formula & case & method & remark & result \\
\hline
NiSi(010) (clean surface, Pnma indexing, b = shortest axis) & I atom (bonded to Si of the surface) of reacted HfI4 (split into HfI2 (on Ni and Si), I (on Ni) and I (on Si)), 0.89 nm⁻² coverage & r2SCAN+rVV10 & the thin slab distorts; the surface is metastable, as it has a lower form; other products may be lower & d(I–Si_surf) 2.58 Å; height above the topmost non-hydrogen atom of the adsorbate-free surface 2.2 Å \\
Ru(0001) with a quarter monolayer of atomic oxygen adsorbed at hcp hollows in a (2×2) arrangement & I atom (bonded to Si) of intact adsorbed SiI4, 0.99 nm⁻² coverage & r2SCAN+rVV10 & at best metastable, as a reacted form is lower & interatomic distance between bonded I and Si atoms 2.52 Å; height above the topmost non-hydrogen atom of the adsorbate-free surface 4.3 Å \\